1. N interstitial at the Σ3 (111)[1-10] symmetric tilt grain boundary in CsCl-type NiAl, solute coverage of one atom per 0.57 nm²: r2SCAN (remark: not checked against measurements) minimum segregation energy over all sites, referenced to an interstitial site in bulk NiAl (negative = attractive) -1.22 eV